Relaxed structures from a DFT study of these cases:
- (1,3-cyclohexadiene)(p-cymene)ruthenium adsorbed on TiN(111), with a full layer of O in the places of the next N, and H on one O in three
- the reaction O-H* + Ru(cymene)(chd) → O-Ru(cymene)(chd·H)* (Ru(cymene)(chd) = (1,3-cyclohexadiene)(p-cymene)ruthenium) on TiN(111), with a full layer of O in the places of the next N, and H on one O in three
- the reaction O-H* + Ru(cymene)(chd) → O-Ru(chd)(cymene·H)* (Ru(cymene)(chd) = (1,3-cyclohexadiene)(p-cymene)ruthenium) on TiN(111), with a full layer of O in the places of the next N, and H on one O in three
- the reaction Ru(cymene)(chd) → Ru(cymene)* + chd (with further changes of bonds; Ru(cymene)(chd) = (1,3-cyclohexadiene)(p-cymene)ruthenium) on TiN(111), with a full layer of O in the places of the next N, and H on one O in three
- the reaction Ru(cymene)(chd) → C16H21Ru* + H* (by C-H scission; Ru(cymene)(chd) = (1,3-cyclohexadiene)(p-cymene)ruthenium) on TiN(111), with a full layer of O in the places of the next N, and H on one O in three

They can include metastable forms and reference structures, such as a clean host or a free molecule. Learned potentials proposed many of the starting structures, and made any amorphous part.

A slab (C16H26N36O24RuTi48), relaxed in r2SCAN+rVV10 with the first 48 atoms held:
151
Lattice="10.3475 0 0 -5.1737 8.9612 0 0 0 32.5" pbc="T T F"
O 1.725 0 6
O 6.898 0 6
O -0.862 1.494 6
O 4.312 1.494 6
O 1.725 2.987 6
O 6.898 2.987 6
O -0.862 4.481 6
O 4.312 4.481 6
O -3.449 5.974 6
O 1.725 5.974 6
O -0.862 7.468 6
O 4.312 7.468 6
Ti 3.449 0 6.95
Ti 8.623 0 6.95
Ti 0.862 1.494 6.95
Ti 6.036 1.494 6.95
Ti -1.725 2.987 6.95
Ti 3.449 2.987 6.95
Ti 0.862 4.481 6.95
Ti 6.036 4.481 6.95
Ti -1.725 5.974 6.95
Ti 3.449 5.974 6.95
Ti -4.312 7.468 6.95
Ti 0.862 7.468 6.95
N 0 0 8.17
N 5.174 0 8.17
N 2.587 1.494 8.17
N 7.761 1.494 8.17
N 0 2.987 8.17
N 5.174 2.987 8.17
N -2.587 4.481 8.17
N 2.587 4.481 8.17
N 0 5.974 8.17
N 5.174 5.974 8.17
N -2.587 7.468 8.17
N 2.587 7.468 8.17
Ti 1.725 0 9.389
Ti 6.898 0 9.389
Ti -0.862 1.494 9.389
Ti 4.312 1.494 9.389
Ti 1.725 2.987 9.389
Ti 6.898 2.987 9.389
Ti -0.862 4.481 9.389
Ti 4.312 4.481 9.389
Ti -3.449 5.974 9.389
Ti 1.725 5.974 9.389
Ti -0.862 7.468 9.389
Ti 4.312 7.468 9.389
N 0.859 1.5 10.615
N 6.037 1.492 10.614
N -1.719 2.988 10.619
N 3.454 2.984 10.609
N 0.859 4.481 10.613
N 6.034 4.474 10.609
N -1.727 5.98 10.615
N 3.447 5.976 10.606
N -4.31 7.469 10.612
N 0.863 7.466 10.61
N -1.728 8.957 10.619
N 3.449 8.958 10.609
Ti 0.004 0.006 11.835
Ti 2.583 1.502 11.842
Ti 7.768 1.487 11.836
Ti 5.179 2.98 11.846
Ti 2.589 4.469 11.825
Ti 7.752 4.485 11.838
Ti -0.009 5.973 11.841
Ti 5.18 5.968 11.825
Ti 2.582 7.474 11.845
Ti 0.001 8.95 11.838
Ti 0.011 3.003 11.854
Ti -2.608 7.467 11.852
N 4.318 4.466 13.048
N 1.709 5.98 13.043
N 4.31 7.483 13.041
N 4.316 1.506 13.065
N 9.485 1.489 13.076
N 1.706 2.986 13.076
N 6.882 2.988 13.063
N -0.859 4.466 13.074
N -3.439 5.989 13.073
N -0.861 7.465 13.08
N 1.733 8.944 13.066
N -3.441 8.95 13.072
Ti 3.492 0.068 14.246
Ti 6.078 1.414 14.24
Ti 3.371 3 14.241
Ti 8.537 2.984 14.245
Ti 6.062 4.553 14.23
Ti 3.446 5.966 14.171
Ti 5.954 7.463 14.25
Ti 0.889 1.409 14.258
Ti 0.91 4.545 14.255
Ti -1.668 5.905 14.264
Ti 0.872 7.466 14.309
Ti 3.442 8.951 14.305
O 5.169 0 15.262
O 2.589 1.503 15.266
O 7.759 1.495 15.257
O 2.623 4.535 15.32
O 7.745 4.483 15.268
O 0.002 5.968 15.275
O 5.096 5.985 15.306
O 5.172 8.957 15.273
O -0.013 2.984 15.375
O 5.193 2.97 15.354
O 2.636 7.389 15.369
O -2.591 7.468 15.39
H 5.249 2.943 16.317
H -0.024 2.966 16.34
H -2.585 7.487 16.354
H 8.535 0.224 16.972
H 5.739 4.87 16.997
H 0.746 7.565 16.959
H 3.58 3.504 17.081
Ru 3.499 6.022 17.052
H 1.51 3.167 17.474
H 3.332 1.176 17.623
H 6.38 0.777 17.876
C 5.146 4.81 17.902
C 3.953 4.017 17.961
C 1.026 7.587 18.007
C 3.209 8.932 18.017
H 0.597 1.874 18.284
H -2.527 5.358 18.252
C 1.221 2.757 18.446
C 1.866 6.39 18.395
C 3.903 7.642 18.395
C 1.718 8.903 18.365
H 8.857 0.785 18.582
H -3.363 6.861 18.614
H 0.075 7.519 18.555
C 3.076 1.075 18.682
H 1.321 5.502 18.7
H 4.939 7.737 18.714
H 2.343 0.267 18.77
H 0.627 3.508 18.97
C -3.185 5.844 18.981
C 3.128 6.614 19.007
C 5.874 5.092 19.105
H 3.975 0.791 19.232
C 2.479 2.381 19.232
C 3.535 3.463 19.217
H 6.795 0.092 19.447
H 3.533 5.946 19.748
H -2.659 5.917 19.933
H 2.201 2.206 20.277
C 4.248 3.776 20.344
C 5.407 4.599 20.293
H 5.961 4.785 21.207
H 3.962 3.335 21.294

A slab (C16H26N36O24RuTi48), relaxed in r2SCAN+rVV10 with the first 48 atoms held:
151
Lattice="10.3475 0 0 -5.1737 8.9612 0 0 0 32.5" pbc="T T F"
O 1.725 0 6
O 6.898 0 6
O -0.862 1.494 6
O 4.311 1.494 6
O 1.725 2.987 6
O 6.898 2.987 6
O -0.862 4.481 6
O 4.311 4.481 6
O -3.449 5.974 6
O 1.725 5.974 6
O -0.862 7.468 6
O 4.312 7.468 6
Ti 3.449 0 6.95
Ti 8.623 0 6.95
Ti 0.862 1.494 6.95
Ti 6.036 1.494 6.95
Ti -1.725 2.987 6.95
Ti 3.449 2.987 6.95
Ti 0.862 4.481 6.95
Ti 6.036 4.481 6.95
Ti -1.725 5.974 6.95
Ti 3.449 5.974 6.95
Ti -4.311 7.468 6.95
Ti 0.862 7.468 6.95
N 0 0 8.17
N 5.174 0 8.17
N 2.587 1.494 8.17
N 7.761 1.494 8.17
N 0 2.987 8.17
N 5.174 2.987 8.17
N -2.587 4.481 8.17
N 2.587 4.481 8.17
N 0 5.974 8.17
N 5.174 5.974 8.17
N -2.587 7.468 8.17
N 2.587 7.468 8.17
Ti 1.725 0 9.389
Ti 6.898 0 9.389
Ti -0.862 1.494 9.389
Ti 4.311 1.494 9.389
Ti 1.725 2.987 9.389
Ti 6.898 2.987 9.389
Ti -0.862 4.481 9.389
Ti 4.311 4.481 9.389
Ti -3.449 5.974 9.389
Ti 1.725 5.974 9.389
Ti -0.862 7.468 9.389
Ti 4.312 7.468 9.389
N 0.859 1.499 10.614
N 6.035 1.497 10.611
N -1.723 2.987 10.613
N 3.453 2.986 10.611
N 0.86 4.473 10.613
N 6.034 4.476 10.611
N -1.728 5.976 10.613
N 3.449 5.973 10.611
N -4.308 7.467 10.612
N 0.867 7.467 10.611
N -1.726 8.96 10.611
N 3.445 8.959 10.613
Ti 0.002 0 11.837
Ti 2.58 1.494 11.834
Ti 7.759 1.492 11.839
Ti -0.011 2.987 11.85
Ti -2.587 4.481 11.838
Ti 2.584 4.476 11.836
Ti 0 5.97 11.833
Ti 5.177 5.973 11.832
Ti -2.584 7.475 11.842
Ti 2.593 7.459 11.84
Ti 0.004 8.958 11.829
Ti 5.173 2.986 11.852
N -0.854 1.505 13.07
N 4.315 1.503 13.062
N 1.725 2.984 13.075
N 6.887 2.985 13.063
N -0.855 4.467 13.068
N 4.315 4.465 13.061
N -3.448 5.976 13.069
N 1.727 5.984 13.059
N -0.879 7.46 13.06
N 4.296 7.472 13.06
N -3.446 8.947 13.065
N 1.727 8.958 13.067
Ti 3.482 0.067 14.23
Ti 8.656 0.073 14.246
Ti 8.542 2.988 14.249
Ti 0.903 4.545 14.244
Ti -1.692 5.894 14.248
Ti 3.483 5.909 14.22
Ti 0.78 7.464 14.232
Ti 5.952 7.465 14.239
Ti 0.907 1.424 14.251
Ti 6.047 1.476 14.28
Ti 3.428 2.982 14.293
Ti 6.045 4.493 14.271
O -0.004 8.947 15.229
O 2.588 1.485 15.276
O 7.754 1.496 15.28
O 2.582 4.483 15.265
O 7.754 4.481 15.287
O 0 5.975 15.27
O 5.164 5.978 15.251
O 5.17 8.957 15.271
O 0 2.988 15.387
O 5.188 2.984 15.4
O -2.585 7.466 15.382
O 2.589 7.463 15.379
H -0.005 2.997 16.349
H 2.624 7.439 16.341
H -2.548 7.49 16.344
H 3.857 4.6 16.908
H 5.822 5.918 17.232
H 3.841 0.429 17.293
H 0.785 8.159 17.255
H 7.694 0.78 17.503
Ru 5.392 2.747 17.514
H 6.477 4.395 17.61
H -2.016 5.688 17.618
C 4.665 0.787 17.898
C 4.332 4.511 17.884
H 1.52 4.965 17.988
C 5.682 5.143 17.998
C 0.662 8.802 18.124
H 1.916 3.278 18.21
H -3.466 7.914 18.16
C 7.108 0.647 18.42
C 1.97 4.258 18.695
C -1.814 5.654 18.693
H -0.874 6.181 18.864
C 4.366 1.67 18.978
C 6.747 2.015 18.953
H -1.663 4.604 18.955
C 3.391 4.635 18.976
H 0.427 8.153 18.978
H 7.758 0.128 19.138
H 7.583 2.647 19.243
C -3.092 7.772 19.18
H 3.364 1.96 19.271
H -2.137 8.29 19.268
C 6.075 5.605 19.355
C -2.937 6.283 19.519
C 5.501 2.276 19.589
H 1.365 4.243 19.603
H -3.812 8.248 19.847
C 3.816 5.121 20.171
H 5.383 3.052 20.333
C 5.169 5.574 20.357
H -2.663 6.218 20.578
H 3.119 5.21 20.999
H 5.453 5.961 21.332

A slab (C16H26N36O24RuTi48), relaxed in r2SCAN+rVV10 with the first 48 atoms held:
151
Lattice="10.3475 0 0 -5.1737 8.9612 0 0 0 32.5" pbc="T T F"
O 1.725 0 6
O 6.898 0 6
O -0.862 1.494 6
O 4.312 1.494 6
O 1.725 2.987 6
O 6.898 2.987 6
O -0.862 4.481 6
O 4.312 4.481 6
O -3.449 5.974 6
O 1.725 5.974 6
O -0.862 7.468 6
O 4.312 7.468 6
Ti 3.449 0 6.95
Ti 8.623 0 6.95
Ti 0.862 1.494 6.95
Ti 6.036 1.494 6.95
Ti -1.725 2.987 6.95
Ti 3.449 2.987 6.95
Ti 0.862 4.481 6.95
Ti 6.036 4.481 6.95
Ti -1.725 5.974 6.95
Ti 3.449 5.974 6.95
Ti -4.312 7.468 6.95
Ti 0.862 7.468 6.95
N 0 0 8.169
N 5.174 0 8.169
N 2.587 1.494 8.169
N 7.761 1.494 8.169
N 0 2.987 8.169
N 5.174 2.987 8.169
N -2.587 4.481 8.169
N 2.587 4.481 8.169
N 0 5.974 8.169
N 5.174 5.974 8.169
N -2.587 7.468 8.169
N 2.587 7.468 8.169
Ti 1.725 0 9.389
Ti 6.898 0 9.389
Ti -0.862 1.494 9.389
Ti 4.312 1.494 9.389
Ti 1.725 2.987 9.389
Ti 6.898 2.987 9.389
Ti -0.862 4.481 9.389
Ti 4.312 4.481 9.389
Ti -3.449 5.974 9.389
Ti 1.725 5.974 9.389
Ti -0.862 7.468 9.389
Ti 4.312 7.468 9.389
N 3.449 0 10.611
N 0.86 1.499 10.614
N 6.035 1.496 10.612
N -1.723 2.986 10.614
N 3.454 2.985 10.611
N 0.859 4.473 10.612
N 6.035 4.475 10.611
N -1.728 5.977 10.613
N 3.448 5.973 10.61
N -4.307 7.468 10.611
N 0.865 7.468 10.612
N 3.445 8.959 10.613
Ti 0.002 0.001 11.835
Ti 5.179 0 11.833
Ti 2.583 1.494 11.837
Ti 7.758 1.492 11.841
Ti -2.586 4.482 11.837
Ti 2.583 4.475 11.832
Ti 0 5.969 11.833
Ti 5.178 5.974 11.826
Ti -2.583 7.477 11.841
Ti 2.592 7.459 11.838
Ti -0.012 2.987 11.851
Ti 5.173 2.985 11.853
N -0.854 1.505 13.071
N 4.317 1.505 13.067
N 1.727 2.984 13.076
N 6.887 2.984 13.065
N -0.855 4.466 13.069
N 4.316 4.464 13.057
N -3.446 5.976 13.065
N 1.724 5.984 13.056
N -0.879 7.461 13.061
N 4.295 7.475 13.055
N -3.444 8.95 13.063
N 1.726 8.958 13.072
Ti 3.483 0.068 14.234
Ti 8.655 0.076 14.249
Ti 8.541 2.988 14.249
Ti 0.904 4.544 14.243
Ti -1.691 5.894 14.248
Ti 3.48 5.907 14.207
Ti 0.779 7.465 14.237
Ti 5.954 7.467 14.226
Ti 0.908 1.424 14.252
Ti 6.042 1.479 14.288
Ti 3.431 2.981 14.297
Ti 6.046 4.493 14.27
O 5.161 5.981 15.233
O -0.007 8.944 15.242
O 2.589 1.486 15.282
O 7.753 1.494 15.284
O 2.583 4.485 15.263
O 7.753 4.482 15.289
O -0.001 5.972 15.269
O 5.17 8.953 15.271
O 0.001 2.986 15.389
O 5.192 3.003 15.411
O 2.597 7.448 15.37
O -2.587 7.469 15.371
H 2.638 7.379 16.33
H -2.556 7.505 16.333
H 0.003 2.996 16.351
H 3.713 4.55 16.973
H 1.438 8.724 17.073
H 5.53 6.082 17.15
H 4.297 0.394 17.423
Ru 5.495 2.925 17.541
H 6.375 4.682 17.599
H -2.205 5.942 17.621
H -4.028 8.092 17.629
H 8.225 1.276 17.651
C 4.239 4.553 17.93
C 5.079 0.893 17.983
C 5.502 5.352 17.967
C 6.409 0.167 18.06
H 1.399 4.657 18.19
H 2.026 3.033 18.386
C 7.544 1.114 18.492
H -1.209 6.981 18.646
C -3.642 8.215 18.646
H -2.771 8.873 18.601
C -2.03 6.26 18.654
H 1.146 8.282 18.754
C 6.992 2.445 18.943
C 1.976 4.015 18.867
C 4.701 1.734 19.072
C 3.345 4.588 19.065
H 7.731 3.209 19.18
H -1.694 5.377 19.201
H -4.427 8.72 19.214
H 8.141 0.678 19.304
C 5.869 5.962 19.271
C -3.276 6.871 19.303
H 3.678 1.871 19.4
C 5.741 2.54 19.616
H 1.43 3.926 19.808
C 3.75 5.18 20.219
H 5.525 3.308 20.346
C 5.021 5.851 20.317
H -3.044 7.075 20.354
H 3.085 5.203 21.077
H 5.268 6.348 21.251

A slab (C10H18N36O24RuTi48), relaxed in r2SCAN+rVV10 with the first 48 atoms held:
137
Lattice="10.3475 0 0 -5.1737 8.9612 0 0 0 32.5" pbc="T T F"
O 1.725 0 6
O 6.898 0 6
O -0.862 1.494 6
O 4.311 1.494 6
O 1.725 2.987 6
O 6.898 2.987 6
O -0.862 4.481 6
O 4.311 4.481 6
O -3.449 5.974 6
O 1.725 5.974 6
O -0.862 7.468 6
O 4.312 7.468 6
Ti 3.449 0 6.95
Ti 8.623 0 6.95
Ti 0.862 1.494 6.95
Ti 6.036 1.494 6.95
Ti -1.725 2.987 6.95
Ti 3.449 2.987 6.95
Ti 0.862 4.481 6.95
Ti 6.036 4.481 6.95
Ti -1.725 5.974 6.95
Ti 3.449 5.974 6.95
Ti -4.311 7.468 6.95
Ti 0.862 7.468 6.95
N 0 0 8.17
N 5.174 0 8.17
N 2.587 1.494 8.17
N 7.761 1.494 8.17
N 0 2.987 8.17
N 5.174 2.987 8.17
N -2.587 4.481 8.17
N 2.587 4.481 8.17
N 0 5.974 8.17
N 5.174 5.974 8.17
N -2.587 7.468 8.17
N 2.587 7.468 8.17
Ti 1.725 0 9.389
Ti 6.898 0 9.389
Ti -0.862 1.494 9.389
Ti 4.311 1.494 9.389
Ti 1.725 2.987 9.389
Ti 6.898 2.987 9.389
Ti -0.862 4.481 9.389
Ti 4.311 4.481 9.389
Ti -3.449 5.974 9.389
Ti 1.725 5.974 9.389
Ti -0.862 7.468 9.389
Ti 4.312 7.468 9.389
N 0.86 1.497 10.612
N 6.035 1.493 10.612
N -1.721 2.986 10.613
N 3.455 2.988 10.612
N 0.862 4.48 10.612
N 6.033 4.474 10.611
N -1.726 5.977 10.613
N 3.447 5.977 10.611
N -4.311 7.466 10.612
N 0.865 7.467 10.612
N -1.727 8.956 10.613
N 3.447 8.957 10.61
Ti 0.001 0.002 11.826
Ti 2.588 1.495 11.832
Ti 7.762 1.491 11.833
Ti 0.003 2.995 11.842
Ti 5.18 2.977 11.846
Ti 2.589 4.477 11.836
Ti 7.759 4.479 11.835
Ti -0.005 5.974 11.835
Ti 5.176 5.967 11.832
Ti -2.596 7.468 11.843
Ti -0.004 8.958 11.836
Ti 2.587 7.468 11.851
N -0.863 1.494 13.068
N 4.318 1.504 13.067
N 1.709 2.985 13.062
N 6.882 2.986 13.066
N -0.858 4.465 13.066
N 4.313 4.476 13.066
N -3.442 5.985 13.065
N 1.726 5.979 13.059
N -0.869 7.466 13.072
N 4.302 7.469 13.059
N -3.438 8.948 13.062
N 1.732 8.95 13.065
Ti 3.496 0.067 14.25
Ti 0.904 1.421 14.236
Ti 6.078 1.42 14.247
Ti 3.37 2.989 14.241
Ti 8.537 2.983 14.243
Ti 0.902 4.547 14.243
Ti 6.066 4.554 14.245
Ti -1.685 5.902 14.246
Ti 5.953 7.464 14.241
Ti 8.635 0.025 14.286
Ti 3.461 5.945 14.272
Ti 0.84 7.464 14.273
O 0.015 0.009 15.245
O 2.586 1.494 15.268
O 7.762 1.493 15.273
O 2.581 4.475 15.272
O 7.755 4.477 15.268
O -0.006 5.967 15.263
O 5.175 5.976 15.278
O 2.587 7.478 15.347
O -0.004 8.955 15.277
O -0.005 2.975 15.38
O 5.173 2.985 15.374
O -2.593 7.467 15.383
H -0.044 2.889 16.337
H 5.196 3.016 16.337
H -2.671 7.474 16.342
H 4.272 7.889 17.224
Ru 2.909 7.05 17.335
H 2.943 3.603 17.522
H 0.855 4.756 17.534
H -0.142 6.997 17.497
H 5.514 0.468 17.57
H 5.181 4.726 17.709
C 1.325 5.556 18.091
C 0.761 6.825 18.07
H 5.205 3.037 18.299
C 6.086 0.37 18.495
H 6.887 1.11 18.487
C 3.281 3.996 18.488
C 4.806 4.041 18.475
C 2.64 5.357 18.631
C 1.469 7.948 18.615
H 5.427 0.587 19.343
C 2.678 7.704 19.338
H 3.149 2.055 19.442
H 5.213 4.355 19.439
C 3.254 6.412 19.366
H 1.677 3.021 19.595
C 2.767 3.067 19.592
H 4.229 6.272 19.812
H 3.212 8.542 19.77
H 3.093 3.417 20.575

A slab (C10H18N36O24RuTi48), relaxed in r2SCAN+rVV10 with the first 48 atoms held:
137
Lattice="10.3475 0 0 -5.1737 8.9612 0 0 0 32.5" pbc="T T F"
O 1.725 0 6
O 6.898 0 6
O -0.862 1.494 6
O 4.312 1.494 6
O 1.725 2.987 6
O 6.898 2.987 6
O -0.862 4.481 6
O 4.312 4.481 6
O -3.449 5.974 6
O 1.725 5.974 6
O -0.862 7.468 6
O 4.312 7.468 6
Ti 3.449 0 6.95
Ti 8.623 0 6.95
Ti 0.862 1.494 6.95
Ti 6.036 1.494 6.95
Ti -1.725 2.987 6.95
Ti 3.449 2.987 6.95
Ti 0.862 4.481 6.95
Ti 6.036 4.481 6.95
Ti -1.725 5.974 6.95
Ti 3.449 5.974 6.95
Ti -4.312 7.468 6.95
Ti 0.862 7.468 6.95
N 0 0 8.169
N 5.174 0 8.169
N 2.587 1.494 8.169
N 7.761 1.494 8.169
N 0 2.987 8.169
N 5.174 2.987 8.169
N -2.587 4.481 8.169
N 2.587 4.481 8.169
N 0 5.974 8.169
N 5.174 5.974 8.169
N -2.587 7.468 8.169
N 2.587 7.468 8.169
Ti 1.725 0 9.389
Ti 6.898 0 9.389
Ti -0.862 1.494 9.389
Ti 4.312 1.494 9.389
Ti 1.725 2.987 9.389
Ti 6.898 2.987 9.389
Ti -0.862 4.481 9.389
Ti 4.312 4.481 9.389
Ti -3.449 5.974 9.389
Ti 1.725 5.974 9.389
Ti -0.862 7.468 9.389
Ti 4.312 7.468 9.389
N 0.865 1.493 10.617
N 6.034 1.495 10.613
N -1.718 2.986 10.611
N 3.454 2.985 10.615
N 0.865 4.48 10.609
N 6.027 4.475 10.615
N -1.73 5.98 10.609
N 3.446 5.975 10.612
N -4.312 7.466 10.613
N 0.866 7.47 10.608
N -1.729 8.956 10.613
N 3.449 8.958 10.609
Ti 5.161 0.002 11.831
Ti 7.763 1.498 11.823
Ti 0.012 2.992 11.834
Ti 2.59 4.471 11.838
Ti 7.755 4.482 11.822
Ti -0.009 5.975 11.822
Ti 5.168 5.974 11.845
Ti 5.166 8.959 11.835
Ti 2.599 1.491 11.855
Ti 5.178 2.969 11.856
Ti -2.596 7.47 11.851
Ti 2.59 7.468 11.851
N 1.734 5.97 13.049
N 1.733 8.96 13.047
N -0.857 1.493 13.065
N 4.319 1.503 13.078
N 1.712 2.979 13.071
N 6.884 2.996 13.059
N -0.859 4.463 13.05
N 4.305 4.483 13.083
N -3.447 5.983 13.064
N -0.871 7.469 13.062
N 4.294 7.47 13.071
N -3.432 8.946 13.076
Ti 0.913 1.417 14.248
Ti 6.071 1.431 14.223
Ti 8.539 2.981 14.233
Ti 0.905 4.541 14.236
Ti -1.691 5.901 14.226
Ti 0.843 7.445 14.223
Ti 5.952 7.464 14.245
Ti 8.644 0.007 14.296
Ti 3.512 0.054 14.262
Ti 3.37 2.992 14.261
Ti 6.066 4.556 14.251
Ti 3.448 5.975 14.302
O 7.781 1.521 15.227
O -0.016 5.95 15.221
O -0.003 0.004 15.275
O 2.597 1.482 15.285
O -2.584 4.48 15.262
O 2.572 4.482 15.284
O 5.167 5.97 15.278
O -0.005 2.982 15.374
O 5.183 2.981 15.388
O -2.589 7.456 15.38
O 2.518 7.526 15.358
O 0.079 8.924 15.377
H -0.043 2.94 16.334
H 5.225 2.941 16.349
H -2.639 7.461 16.341
H 7.193 0.511 16.991
Ru 1.263 8.093 17.086
H 3.506 5.547 17.286
H 3.346 0.171 17.432
H 1.136 5.021 17.541
H -1.095 6.067 17.637
H 4.572 7.806 17.555
C 1.009 5.984 18.022
H 5.615 6.456 17.998
C -0.242 6.582 18.064
C 3.532 6.033 18.267
C 4.709 7 18.278
C 2.185 6.695 18.444
C -1.696 8.654 18.408
C -0.376 7.942 18.507
H -2.526 7.961 18.572
C 2.027 7.962 19.064
C 0.745 8.588 19.093
H 3.4 0.48 19.159
H 4.65 4.409 19.167
H 2.896 4.206 19.284
C 3.706 4.937 19.325
H 4.869 7.43 19.272
H 2.895 8.504 19.413
H 5.811 0.631 19.483
H 3.725 5.367 20.331

A slab (C16H26N36O24RuTi48), relaxed in r2SCAN+rVV10 with the first 48 atoms held:
151
Lattice="10.3475 0 0 -5.1737 8.9612 0 0 0 32.5" pbc="T T F"
O 1.725 0 6
O 6.898 0 6
O -0.862 1.494 6
O 4.312 1.494 6
O 1.725 2.987 6
O 6.898 2.987 6
O -0.862 4.481 6
O 4.312 4.481 6
O -3.449 5.974 6
O 1.725 5.974 6
O -0.862 7.468 6
O 4.312 7.468 6
Ti 3.449 0 6.95
Ti 8.623 0 6.95
Ti 0.862 1.494 6.95
Ti 6.036 1.494 6.95
Ti -1.725 2.987 6.95
Ti 3.449 2.987 6.95
Ti 0.862 4.481 6.95
Ti 6.036 4.481 6.95
Ti -1.725 5.974 6.95
Ti 3.449 5.974 6.95
Ti -4.312 7.468 6.95
Ti 0.862 7.468 6.95
N 0 0 8.17
N 5.174 0 8.17
N 2.587 1.494 8.17
N 7.761 1.494 8.17
N 0 2.987 8.17
N 5.174 2.987 8.17
N -2.587 4.481 8.17
N 2.587 4.481 8.17
N 0 5.974 8.17
N 5.174 5.974 8.17
N -2.587 7.468 8.17
N 2.587 7.468 8.17
Ti 1.725 0 9.389
Ti 6.898 0 9.389
Ti -0.862 1.494 9.389
Ti 4.312 1.494 9.389
Ti 1.725 2.987 9.389
Ti 6.898 2.987 9.389
Ti -0.862 4.481 9.389
Ti 4.312 4.481 9.389
Ti -3.449 5.974 9.389
Ti 1.725 5.974 9.389
Ti -0.862 7.468 9.389
Ti 4.312 7.468 9.389
N 3.45 -0.001 10.614
N 0.859 1.495 10.619
N 6.038 1.5 10.611
N -1.721 2.99 10.616
N 3.453 2.984 10.616
N 0.858 4.476 10.613
N 6.031 4.476 10.612
N -1.728 5.979 10.611
N 3.443 5.971 10.615
N 0.868 7.469 10.612
N 6.035 7.467 10.614
N 3.45 8.956 10.616
Ti 5.183 0.011 11.846
Ti 2.58 1.492 11.836
Ti 7.768 1.49 11.839
Ti 7.754 4.487 11.839
Ti -0.001 5.974 11.825
Ti 5.168 5.979 11.84
Ti 0.006 0.002 11.85
Ti 0.004 2.981 11.866
Ti 5.17 2.98 11.863
Ti 2.576 4.464 11.853
Ti -2.6 7.48 11.862
Ti 2.594 7.465 11.859
N -0.859 1.498 13.079
N 4.316 1.508 13.072
N 1.713 2.991 13.066
N 6.884 2.984 13.071
N -0.857 4.468 13.07
N 4.316 4.471 13.069
N -3.435 5.971 13.052
N 1.733 5.984 13.07
N -0.872 7.457 13.05
N 4.296 7.464 13.079
N -3.449 8.959 13.074
N 1.721 8.95 13.057
Ti 3.512 0.014 14.187
Ti 8.581 0.054 14.213
Ti 0.891 1.481 14.189
Ti 3.399 3.019 14.219
Ti 0.901 4.558 14.246
Ti 6.079 4.552 14.249
Ti -1.686 5.901 14.249
Ti 5.995 7.4 14.187
Ti 0.785 7.462 14.239
Ti 6.084 1.424 14.251
Ti 8.532 2.987 14.252
Ti 3.486 5.894 14.263
O 7.761 1.491 15.297
O -2.587 4.486 15.29
O 2.579 4.465 15.297
O -0.006 5.972 15.287
O 5.175 5.976 15.301
O -2.577 7.488 15.335
O 0.002 8.952 15.272
O -0.009 3.006 15.376
O 5.174 2.999 15.38
O 2.573 7.46 15.4
O 5.172 8.935 15.395
O 2.564 1.417 15.525
H -0.001 3.087 16.334
H 5.164 3.054 16.341
H -2.547 7.702 16.289
H 2.464 7.457 16.357
H -5.1 8.854 16.352
C 2.608 1.473 16.9
H 4.753 1.108 17.114
H 6.458 6.298 17.227
H 0.492 1.504 17.305
H -1.42 6.241 17.503
C 3.84 1.412 17.612
H 0.579 8.024 17.698
C 1.467 1.656 17.763
H 0.748 6.275 17.794
H 4.369 7.21 17.784
C -3.435 6.749 18.104
H 1.354 3.764 18.227
C -2.027 6.714 18.269
C 0.878 7.203 18.356
Ru -2.63 8.899 18.483
H 1.939 7.302 18.594
C 1.499 2.809 18.754
C 4.614 7.502 18.809
C 3.696 1.655 19.016
C -4.254 7.429 19.031
H 4.226 8.504 19.005
H 3.37 3.756 19.357
C -1.419 7.262 19.425
H 0.664 2.701 19.452
C 2.837 2.806 19.504
H 4.095 6.808 19.477
H 4.577 1.452 19.624
C 0.073 7.203 19.654
H 0.124 5.065 19.993
C -3.66 7.978 20.205
H 0.341 8.102 20.223
C -2.263 7.872 20.391
C 0.415 5.98 20.511
H 2.677 2.704 20.58
H 1.49 5.93 20.703
H -4.274 8.485 20.939
H -1.809 8.338 21.259
H -0.105 6.007 21.47
